DFT results

Formula	Space group	System	Functional	Remark	Result	measured
cubic francium palladium hydride Fr$_{2}$PdH$_{6}$ (110)	Fm$\bar{3}$m	6.4 Å thick	MS1	doubtful: it includes the strain energy of another functional's geometry	surface energy 0.14 J m-2	-
orthorhombic WMoSeTe$_{3}$	Pmn2$_{1}$	2D sheet, 2-layer-thick film	HSEsol	-	computed E$_{gap}$ 1.24 eV	-
BaPdNiO4	Imma	-	GAM	doubtful: it relaxed to a cell whose proportions differ from the given one's by over 8%	largest on-site spin moment 1.456 Bohr magnetons	-
cubic intermetallic CuAuSn	F$\bar{4}$3m	-	r²SCAN	-	average volume per atom 18.9 Å³/atom	-
orthorhombic zirconium aluminum nitride Zr$_{4}$AlN$_{2}$	Cmcm	-	GGA-PBEsol	doubtful: it relaxed to a cell whose proportions differ from the given one's by over 8%	density of states N(E) averaged over approximately E$_{F}$ ± 0.4 eV 0.411 states/eV per atom	-
tetragonal intermetallic Rh$_{2}$Pd	I4/mmm	Ni$_{Rh}$ center, 1 out of 18	HSE	-	spin polarization near the Fermi level -50.78 %; net spin magnetisation per cell 28.36 Bohr magnetons; largest on-site spin moment 1.471 Bohr magnetons	-
trigonal tin nickel fluoride Sn$_{2}$NiF$_{6}$ (10$\bar{1}$0)	P$\bar{3}$	20.3 Å thick	HSE	-	computed E$_{gap}$ 4.42 eV	-
CuSiO3	Pmma	-	LC-ωPBE	not the ground state	computed HOMO-LUMO gap 8.994 eV; largest on-site spin moment 0.770 Bohr magnetons	-
hexagonal sodium iron hydride NaFeH$_{3}$ (11$\bar{2}$0)	P6$_{3}$/mmc	10.0 Å thick	HSE	doubtful: the run may have ended in a false, metastable or unconverged electronic or spin state	net magnetic moment μ 0.44 μ_B/atom	-
Zr4Rh4In3Ga	Imm2	-	LAK	-	density of states N(E) averaged over approximately E$_{F}$ ± 0.4 eV 0.653 states/eV per atom	-
tetragonal La$_{2}$Sc$_{2}$Ge$_{2}$N (100)	I4/mmm	4.4 Å thick	r²SCAN	-	work function Φ 2.54 eV	-
IrCo	P-3m1	(10-10) surface, 4.6 Å film	HISS	doubtful	work function Φ 5.17 eV	-
orthorhombic Sc$_{3}$SeS$_{2}$ (100)	Immm	7.4 Å thick	HSE12s	-	computed E$_{gap}$ 0.00 eV	-
pyrite-type zinc peroxide	-	-	MACE-MPA-0 (machine-learned potential)	-	enthalpy of formation -0.89 eV atom⁻¹	formation enthalpy -300 kJ/mol, or -1.04 eV/atom
CuIn4AlO8	F-43m	neutral Cu-on-In antisite, 28-atom cell	HSE	-	density of states N(E) averaged over approximately E$_{F}$ ± 0.4 eV 0.085 states/eV per atom; spin polarization near the Fermi level -91.29 %; net spin magnetisation per cell 2.032 Bohr magnetons; largest on-site spin moment 0.712 Bohr magnetons	-
NbW4Mo	Amm2	-	PET-MAD-S 1.6 (machine-learned potential)	-	average volume per atom 16.2 Å³/atom	-
hexagonal hafnium indium antimonide Hf$_{10}$In$_{3}$Sb$_{3}$	P$\bar{6}$2m	O$_{i}^{×}$ center, 32-atom simulation cell, with respect to the elemental phases	MACE-MPA-0 (machine-learned potential)	-	ΔE$_{f}$ -4.99 eV	-
tetragonal LaIrSbO (100)	P4/nmm	6.3 Å thick	DFT-LDA	doubtful: it includes the strain energy of another functional's geometry	surface energy 1.30 J m-2	-
monoclinic Hg$_{2}$ZnSeTe$_{2}$ (010)	Cm	8.8 Å thick	GGA-PBEsol	-	ionization potential (IP) 5.17 eV	-
monoclinic intermetallic Au$_{5}$In	P2/m	V$_{Au}^{×}$ center (site 2 of 3), 36-atom cell, Au-rich growth conditions	GGA-PBEsol	-	ΔE$_{f}$ 0.42 eV	-
hexagonal intermetallic MgPd$_{2}$Ga	P6$_{3}$/mmc	Sn$_{Ga}$ center, 1 out of 8	PET-OMAD-S (machine-learned potential)	-	substitution energy 0.25 eV	-
Mg2Si	Fm-3m	(111) surface, 14.6 Å film	r²SCAN+rVV10	-	conduction band minimum below the vacuum level 2.71 eV	-
monoclinic lithium hafnium zirconium nitride Li$_{2}$Hf$_{3}$ZrN$_{6}$	Cm	-	r²SCAN	-	enthalpy of formation -1.80 eV atom⁻¹	-
Sr2Sc2Bi2S	I4/mmm	(100) surface, 4.9 Å film	HISS	doubtful: it includes the strain energy of another functional's geometry	surface energy 0.57 J m-2	-
tetragonal intermetallic Ti$_{8}$AgPdZn$_{2}$	I4/mmm	-	r²SCAN	-	density of states N(E) averaged over approximately E$_{F}$ ± 0.4 eV 0.668 states/eV per atom; Hill-averaged shear modulus G$_{H}$ 60.00 GPa; Hill-averaged Young's modulus 155.9 GPa; ΔE$_{mix}$ vs. P4/mmm Ti$_{4}$AgZn and P4/mmm Ti$_{4}$PdZn 6.721 meV per atom; ν (Hill average) 0.299; polycrystalline longitudinal sound velocity 5.821 km s⁻¹	-
orthorhombic platinum nickel boride PtNi$_{2}$B	Cmcm	-	GGA-PBEsol	without LO-TO splitting	highest optical phonon frequency at Γ 577 cm^-1	-
Hf2NiSi2	C2/m	neutral Hf vacancy (8-fold site), 30-atom cell	HSEsol	doubtful: the average over energy may be far from the value at the Fermi level itself, and can even change the other way	density of states N(E) averaged over approximately E$_{F}$ ± 0.4 eV 0.342 states/eV per atom	-
tetragonal BeZnCuGaSe$_{4}$	I$\bar{4}$	-	TASK	-	harmonic average of the effective mass of holes over crystal directions 0.483 m₀	-
monoclinic BiSbSeTe$_{2}$	Cm	-	r²SCAN+D3(BJ)	-	mean spacing of neighbouring layers 10.21 Å	-
Hf2CrN3	Immm	(001) surface, 13.8 Å film	GGA-PBEsol	-	work function Φ 3.57 eV	-
monoclinic intermetallic Ba$_{2}$Ag$_{2}$Sn (010)	C2/c	6.3 Å thick	BLYP+D3	-	work function Φ 0.91 eV	-
monoclinic hafnium zirconium titanium nitride Hf$_{3}$Zr$_{3}$Ti$_{2}$N$_{8}$	Cm	Zr$_{Ti}^{×}$ center (site 2 of 2), 48-atom simulation cell, with respect to the elemental phases	PET-OMat-S (machine-learned potential)	-	ΔE$_{f}$ -0.19 eV	-